DFT results

formula  space group  case  theory  remark  result  lab value
cubic YZrNi4  F-43m, No. 216  15 GPa  PET-OMat-S (machine-learned potential)  -  cell volume per atom 13.4 Å^3/atom  -
Al5As4Sb  I-4m2  +0.5% biaxial strain in the (001) plane  GFN1-xTB (tight binding)  -  cell volume per atom 22.5 Å^3/atom  -
monoclinic CaMn2F10  C2, No. 5  -  PBE+U  -  cell volume per atom 15.2 Å^3/atom  -
moly disulfide  -  2D sheet  PET-OMAD-S (machine-learned potential)  without LO-TO splitting  highest-frequency Γ mode without LO–TO splitting 461 cm⁻¹  -
triclinic Mn2CuTa2O8  P-1, No. 2  -  PBE+U  -  cell parameter a 5.404 Å; lattice constant b 5.519 Å; cell length c 6.145 Å  -
CsCl-type caesium bromide  Pm-3m, No. 221  under biaxial strain of +2.4% in the (110) plane, other dimensions fixed  PET-OMAD-S (machine-learned potential)  -  softest optical mode frequency at q = 0 (negative if unstable) 51.61 cm⁻¹  -
rhombohedral CaB2PtO6  R-3, No. 148  under biaxial strain of +1.5% in the (10-10) plane, other dimensions fixed  PBE  doubtful  me* 2.95 m0  -
CaMg2  P63/mmc  -  PBE  -  density of states within about 0.4 eV of the Fermi energy 0.680 states/eV per atom  -
tetragonal SrTi2HfO6  P4/mmm, No. 123  -  LAK  -  theoretical energy gap 0.00 eV  -
PtNi5  Cmmm  no spin  PBE  doubtful: the average over energy may be far from the value at the Fermi level itself, and can even change the other way  density of states within about 0.4 eV of the Fermi energy 2.045 states/eV per atom  -
monoclinic Si8C7Ge  Pm, No. 6  -2.4% [001] uniaxial strain  r2SCAN  -  longest center-to-vertex distance in the Ge coordination polyhedron 2.197 Å; average lateral strain 0.381 %  -
GeSiO4  I41md  -  optB88-vdW  -  me* 0.33 m0  -
orthorhombic AuAg3  Cmmm, No. 65  -  PET-OMat-S (machine-learned potential)  -  formation energy -0.04 eV per atom  -
IrNi3Ge2Si2  Pm  -  MACE-MPA-0 (machine-learned potential)  -  cell volume per atom 13.5 Å^3/atom  -
orthorhombic silicon(IV) oxide  Pna21, No. 33  -  PBE  -  theoretical energy gap 5.61 eV  SiO2 (phase not stated): band gap 9.0 eV (indirect)
monoclinic InAl3AsBi3  Cm, No. 8  under biaxial strain of +2.4% in the (001) plane, other dimensions fixed  r2SCAN  -  average nearest-neighbor distance 2.683 Å; minimum distance from Al to its nearest neighbors 2.528 Å; longest center-to-vertex distance in the Al coordination polyhedron 2.853 Å  -
orthorhombic MnRu3Pt2Pd2  Pmmm, No. 47  in the unit cell of MnFe3Pt2Pd2  AM05  -  density of states within about 0.2 eV of the Fermi energy 1.148 states/eV per atom; spin polarization ratio near the Fermi energy 15.67 %; largest atomic spin magnetic moment 1.859 μB  -
Pb2HfTiO6  I4/m  +3% uniaxial strain along [100], other dimensions held  PBE  -  strain energy Es 8.570 meV/atom; axial stress under uniaxial loading (tensile positive) 7.028 GPa  -
HfNbTe4  -  2D sheet  PBEsol+SOC  -  vacuum work function 4.57 eV  -
rhombohedral Zn2AsI  R3m, No. 160  -  PBE+D3(BJ)  -  formation energy -0.31 eV per atom  -
tetragonal In3P2As  I-4m2, No. 119  -  GFN1-xTB (tight binding)  -  G_Hill 20.54 GPa; Young's modulus (Voigt–Reuss–Hill average) 55.54 GPa; single-crystal elastic constant C11 94.88 GPa; single-crystal elastic constant C12 39.29 GPa; single-crystal elastic constant C13 52.79 GPa; single-crystal elastic constant C33 82.37 GPa  -
1T-SnSSe  -  -  GW (G0W0 from PBE)  -  theoretical smallest direct gap 1.815 eV  -
rhombohedral lanthanum scandium oxide  R-3c, No. 167  -  PBEsol  without LO-TO splitting  highest-frequency Γ mode without LO–TO splitting 690 cm⁻¹  -
orthorhombic La4Se3S2O2  Amm2, No. 38  1 GPa  B3LYP  -  theoretical energy gap 2.44 eV  -
hexagonal ordered InGa0.5Al0.5Se3  P-6m2, No. 187  -  PBE  -  cell volume per atom 25.7 Å^3/atom  -
ZrCl3  P63/mcm  -0.8% biaxial strain in the (0001) plane  r²SCAN+D3(BJ)  doubtful: the k-points may have missed a band edge, or a crossing of bands  density of states within about 0.2 eV of the Fermi energy 0.066 states/eV per atom  -
orthorhombic ordered In0.5Ga0.5Te  I222, No. 23  -  PET-MAD-S 1.6 (machine-learned potential)  -  cell volume per atom 31.0 Å^3/atom  -
Ni6As2P  P-6  -  SevenNet-l3i5 (machine-learned potential)  -  cell volume per atom 12.2 Å^3/atom  -
monoclinic CaCdBr4  P2/m, No. 10  -  PBE+D3(BJ)  -  softest optical mode frequency at q = 0 (negative if unstable) 48.20 cm⁻¹; direction-averaged optical dielectric constant 3.692  -
orthorhombic Fe3Co3Pt2  Pmmm, No. 47  -  optB88-vdW  -  total magnetic moment per atom 1.76 μB/atom  -
WRuC  R3m  -  optB88-vdW  -  density of states within about 0.2 eV of the Fermi energy 0.656 states/eV per atom; mean Fermi velocity ⟨vF⟩ 3.307 10⁵ m/s  -
HfVSSe3  -  2D sheet  LDA  -  vacuum work function 5.65 eV  -